orthorhombic Ca2Ga4SnGe (Cmmm) was studied in LDA (remark: doubtful: it includes the strain energy of another functional's geometry), where its ΔEf equals -0.35 eV atom⁻¹. Within PBEsol, TiGeO4 (P21) (2 + 2 superlattice) (remark: doubtful) is found to have a mh* (harmonic average over directions) of 2.610 mₑ. AgCu2Br4 (P-42m) was studied in PET-MAD-S 1.6 (machine-learned potential), where its isotropic shear modulus μ (Hill approximation) equals 4.70 GPa, its E_Hill equals 13.11 GPa, its elastic stiffness c11 equals 26.42 GPa, its elastic stiffness c12 equals 22.10 GPa, its elastic stiffness c13 equals 18.48 GPa and its elastic stiffness c33 equals 21.62 GPa. rhombohedral Ni6MnBi (R-3m) (m/n superlattice, m = 2, n = 2) was studied in PBEsol+DMFT, where its largest paramagnetic-state d-shell local moment at long times equals 3.562 μB and its highest instantaneous on-site magnetic moment of the d electrons equals 3.716 μB. Within BLYP, hexagonal MoAl5 (P6_322) is found to have a ΔEf of -0.24 eV atom⁻¹. orthorhombic TiNiPt2AlGa (Pmm2) (m/n superlattice, m = 1, n = 1) was studied in r2SCAN, where its computed electronic band gap equals 0.00 eV. monoclinic Zr4Pt4SiGe3 (Pm) was studied in r2SCAN, where its computed electronic band gap equals 0.00 eV. Within r2SCAN, orthorhombic LaCuHg2 (Cmcm) is found to have an average volume per atom of 23.6 Å³/atom. orthorhombic Pd2AlSn (Pmc2_1) (m/n superlattice, m = 1, n = 1) was studied in MACE-MPA-0 (machine-learned potential), where its ΔEf equals -0.61 eV atom⁻¹. tetragonal Zr8NiPtAl2 (P422) was studied in PBEsol, where its computed electronic band gap equals 0.00 eV. A sheet of Po3Bi2 (two layers, turned 180°, Po over a deeper Po) was studied in r²SCAN+D3(BJ) (remark: doubtful), where its VBM depth below vacuum equals 4.79 eV. Within HSE03, cubic Mn2VSi (F-43m) (remark: doubtful) is found to have a magnetic moment of 0.25 μB per atom. monoclinic Ir2Sn2SeS (Pc) (m/n superlattice, m = 2, n = 2) was studied in HSE06, where its mean separation ⟨d⟩ between selenium and its 4 closest neighbors equals 2.511 angstrom and its mean separation ⟨d⟩ between sulfur and its 4 closest neighbors equals 2.450 angstrom. tetragonal PtAuNiGa (P4/mmm) (m/n superlattice, m = 2, n = 2) was studied in SevenNet-l3i5 (machine-learned potential), where its ΔEf equals -0.28 eV atom⁻¹. monoclinic OsRuAl4 (P2_1/c) (m/n superlattice, m = 2, n = 2) was studied in PET-MAD-S 1.6 (machine-learned potential), where its bulk modulus equals 167 GPa. orthorhombic Pd4Ag2ZnHg (Pmma) (m/n superlattice, m = 2, n = 2) was studied in MACE-MPA-0 (machine-learned potential), where its isotropic shear modulus μ (Hill approximation) equals 33.55 GPa, its E_Hill equals 91.78 GPa, its isotropic Poisson ratio (VRH) equals 0.368, its polycrystalline longitudinal sound velocity equals 3.756 km s⁻¹, its transverse elastic wave velocity in the polycrystal equals 1.718 km s⁻¹ and its ΘD (elastic) equals 226.1 K. IrRhCo8 (P2/m) (1 + 1 superlattice) was studied in PBEsol, where its magnetic moment equals 1.35 μB per atom. Within rSCAN, cubic perovskite BaNbO3 (Pm-3m) is found to have a computed electronic band gap of 0.00 eV. tetragonal MnRu2Sb (P4/mmm) was studied in PBEsol, where its ΔEf equals 0.00 eV atom⁻¹. hexagonal niobium(IV) telluride (NbTe2) (P-6m2) was studied in r²SCAN+D3(BJ)-ATM, where its density of states within about 0.4 eV of the Fermi energy equals 0.747 states/eV per atom. Within PBEsol, monoclinic Ba2SrMgSe2S2 (Pm) (m/n superlattice, m = 3, n = 3) is found to have a ΔEf of -1.82 eV atom⁻¹. Ni3Pt (I4/mmm) was studied in LDA, where its density of states within about 0.4 eV of the Fermi energy equals 1.538 states/eV per atom, its spin polarization near EF equals -40.59 %, its largest on-site spin moment equals 0.634 μB, its MCA energy (positive for easy-axis anisotropy) equals 0.198 meV/atom, its magnetocrystalline anisotropy constant K (K > 0 for an easy axis) equals 2.809 MJ/m³ and its local orbital moment on the most magnetic species equals 0.024 μB. Within r²SCAN+D3(BJ), chalcopyrite copper aluminum selenide (I-42d) is found to have a mh* (harmonic average over directions) of 0.491 mₑ. hexagonal americium(III) iodide (AmI3) (P6_3/m) was studied in PBEsol, where its ΔEf equals -1.40 eV atom⁻¹. MgAlGaSe4 (P222) (3 + 3 superlattice) was studied in HSE06, where its average volume per atom equals 25.4 Å³/atom. Within PBEsol, tetragonal NKN (KNaNb2O6) (P4/mmm) (m/n superlattice, m = 1, n = 1) is found to have an average volume per atom of 12.5 Å³/atom. Within HSE06, tetragonal germanium disulphide (GeS2) (I-42d) is found to have a computed electronic band gap of 3.84 eV. Measurements on GeS2 (amorphous) find an optical gap of 3.2 eV (298 K, approximate). rhombohedral NbSeS (R3m) (m/n superlattice, m = 1, n = 1) was studied in mBEEF, where its computed electronic band gap equals 0.00 eV. Within PBEsol, trigonal ScInAl2Sb4 (P3m1) (m/n superlattice, m = 2, n = 2) is found to have an average volume per atom of 28.2 Å³/atom. trigonal VCrSnC (P-3m1) was studied in PET-OMat-S (machine-learned potential), where its isotropic shear modulus μ (Hill approximation) equals 62.68 GPa, its E_Hill equals 160.6 GPa, its elastic stiffness c11 equals 209.7 GPa, its elastic stiffness c12 equals 76.50 GPa, its elastic stiffness c13 equals 83.41 GPa and its elastic stiffness c33 equals 195.9 GPa. orthorhombic V2RuPt (Pmmm) (m/n superlattice, m = 3, n = 3) was studied in vdW-DF-cx (remark: doubtful: it includes the strain energy of another functional's geometry), where its ΔEf equals -0.34 eV atom⁻¹. tetragonal LaRuIrAsSi (P4mm) (m/n superlattice, m = 1, n = 1) was studied in PBEsol+DMFT, where its computed electronic band gap equals 0.00 eV.